DFT results

When a Ga atom (bonded to 4 O; 3.03 Å from the defect) at interstitial H (charge -1; as a hydroxyl; nearest metals Zn at 2.6 Å, In at 2.7 Å, In at 2.7 Å, Ga at 3.0 Å and Ga at 3.3 Å) in InGaZnO4 in a low-density amorphous state at 5.24 g/cm³ is calculated with r²SCAN (remark: not checked against measurements; a learned potential made the glass; metals trap two of the electrons, and in HSE06 such forms are almost never as stable as charge +1; includes a lasting rearrangement of the glass; without the cell's charged background, about 0.2 eV higher per unit of positive charge; with the core hole its sign may differ), the initial-state contribution to the Ga 1s binding energy shift from the average over Ga atoms in the defect-free film is 0.22 eV and the Ga 1s BE shift (initial state only, same atom, defective minus pristine) is 0.17 eV.